At the PBEsol level, CrCdS₂ in R3m (at the lattice parameters of CdCrSe₂) shows a calculated energy band gap of 0.00 eV.

At the PBEsol level, Ni₄SiGe₃ in Pm (uniaxial [010] strain of -1%) shows a calculated energy band gap of 0.00 eV.

At the PBE level, LuLaO₃ in I4/mcm shows an electron effective mass m* of 1.01 m_e.

According to LDA, Ge₂SbGaTe₅ in P3m1 (-4.5% (0001) biaxial strain, out-of-plane dimension fixed) has an energy relative to the unstrained structure of 44.67 meV/atom and a mean biaxial stress (tension positive) of -6.667 GPa.

At the HSE06@PBE level, AlGa₂PAs₂ in Cm shows a calculated energy band gap of 2.08 eV.

At the PBEsol level, y-Y₂Si₂O₇ (uniaxial [100] strain of -1%) (remark: doubtful) shows a directionally averaged hole effective mass (harmonic mean) of 4.144 m_e.

According to LDA, HfMgO₃ in P4mm has a formation energy from the elements of -3.24 eV atom⁻¹.

At the PBEsol level, a freestanding sheet of InTe (at the lattice parameters of InSe) shows an electron affinity of 3.73 eV.

According to PET-MAD-S 1.6 (machine-learned potential), ScInAl2N4 in P1 (P1 order with 56% unlike pairs) has an energy relative to the Pm ordering of -6.759 meV/atom.

At the PBEsol level, Ti₂ZrHfO₈ in Cmm2 (+1% [100] uniaxial strain, lateral dimensions fixed) shows a frequency of the lowest Γ-point optical mode (negative values denote imaginary frequencies) of -77.20 cm-1.

At the PBEsol level, TiZr2O6 in Immm (at 4 GPa) shows a calculated energy band gap of 1.82 eV.

According to PBE, AgNa₄Cl₅ in Immm (uniaxial [010] strain of -0.5%) has a maximum first-shell Na–neighbour separation r_max of 2.855 angstrom and a ⟨ε_⊥⟩ of 0.122 %.